| formula | space group | case | theory | result |
|---|---|---|---|---|
| MnFe2 | P-3m1, #164 | (10-10) biaxial strain, ε = +0.75% | PBE | average DOS within approximately ±0.2 eV of the Fermi level 1.213 states/eV per atom; average band velocity magnitude at EF 2.754 10⁵ m/s; spin polarization near EF 53.10 %; maximum site-projected spin moment 2.108 μB; strain energy per atom 1.484 meV atom⁻¹; average in-plane stress (σxx + σyy)/2 (tensile > 0) 2.904 GPa |
| CuZnSTe | R3m, #160 | - | MACE-MPA-0 (machine-learned potential) | softest optical mode frequency at q = 0 (negative if unstable) 52.23 1/cm |
| MgZnSn2O6 | Pm, #6 | - | PBEsol | me* 0.15 m_0 |
| FeNiSi2 | P21, #4 | (001) biaxial strain, ε = -4.5% | PBE | strain energy per atom 59.24 meV atom⁻¹; average in-plane stress (σxx + σyy)/2 (tensile > 0) -19.78 GPa |